We ran HSE06 on r²SCAN+rVV10 geometries on the head-to-tail 90° domain wall on (101) in polar orthorhombic (Pca21) ZrO2 (a twin that exchanges a and c, by the operation (c,-b,a)) (remark: not checked against measurements) and found that its calculated electronic band gap (of a single domain, on the supercell's k-mesh) is 5.5 eV, its calculated electronic band gap (with the walls, on the supercell's k-mesh) is 5.2 eV, its valence band edge relative to the single-domain value is 0.25 eV, its conduction band offset relative to a single domain is -0.06 eV and its size of the potential step across the wall is 0.24 eV.
We ran r2SCAN on a Zn atom (bonded to 4 O; 2.62 Å from the defect) at interstitial H (charge +1; as a hydroxyl; nearest metals Zn at 2.4 Å, Zn at 2.5 Å, Zn at 2.5 Å, Zn at 2.6 Å and Zn at 2.6 Å) in Ga-Zn-O in the amorphous phase (Ga:Zn at. ratio 1:5) (remark: such values missed their lab check; a learned potential made the glass) and found that its C_Q(⁶⁷Zn) is 28.5 MHz and its quadrupole asymmetry parameter η is 0.22.
When anatase TiO₂ with 1 Mg_Ti + 1 Mg_i per 8 f.u. (lowest arrangement found, stress-free, space group P1, the ideal anatase cell's axes a ≤ b, single domain at 0 K and fixed strain) is calculated with r²SCAN+rVV10 with PBEsol's Born charges and ε∞ (remark: this method missed its lab check; the cell is polar, so this may be a frozen ferroelectric's response), the a-axis relative permittivity between −1 and +1 MV/cm is 44.8, the P(1 MV/cm) − P(0) along a in the stiffer sense is 3.83 μC cm⁻², the ESD at 1 MV/cm along a (stiffer bias polarity) is 1.91 J/cm³, the field-induced polarization along a at 1 MV/cm (softer sense) is 3.93 μC cm⁻² and the Wst (1 MV/cm, E ∥ a, softer sense) is 1.97 J/cm³.
When gaseous Ta(NtBu)(NEt2)3⁻ (doublet, anion of: (tert-butylimido)tris(diethylamido)tantalum (TBTDET)) is calculated with ωB97X-D3(BJ) (remark: the ion is at best metastable), the lowest Hirshfeld spin population on one diethylamido ligand is 0.04 and the highest Hirshfeld spin population on one diethylamido ligand is 0.10.
We ran r2SCAN on an In atom (bonded to 5 O; to 4 O without the defect; 3.14 Å from the defect) at interstitial H (charge -1; as a hydroxyl; nearest metals In at 2.5 Å, Ga at 2.5 Å, Ga at 2.6 Å, Zn at 2.6 Å and In at 3.1 Å) in a-InGaZnO₄ (low density, 5.53 g/cc) (remark: not checked against measurements; a learned potential made the glass; metals trap two of the electrons, and in HSE06 such forms are almost never as stable as charge +1; includes a lasting rearrangement of the glass; without the cell's charged background, about 0.2 eV higher per unit of positive charge; with the core hole its sign may differ) and found that its initial-state contribution to the In 1s binding energy shift from the average over In atoms in the defect-free film is 0.16 eV and its In 1s binding energy shift in the initial-state approximation, relative to the same atom without the defect is -0.20 eV.
When a H-on-Te substitution (H_Te) in ZnTe is calculated with r²SCAN+rVV10, the no. of unpaired electrons for defect charge +1 is 0.0, the no. of unpaired electrons for defect charge -1 is 0.0, the no. of unpaired electrons for defect charge -2 is 1 and the local magnetic moment on the H atom in charge state -2, within its PAW sphere is 0.00 Bohr magnetons.
We ran ωB97X-D3(BJ) on gaseous TaH2F2⁻ (singlet, anion of: difluorodihydridotantalum) (remark: a ground state's spin is unsure) and found that its Ta partial atomic charge (Hirshfeld) is 0.04 e, its q_Hirshfeld per H atom is -0.21 e and its q_Hirshfeld per F atom is -0.30 e.
When the electron-attachment-induced fragmentation of vapor-phase InH₂(OH) into InH(OH)⁻ and neutral H is calculated with r²SCAN-D4//ωB97X-D3(BJ) (remark: not checked against measurements), the thermochemical threshold at 0 K is 1.18 eV.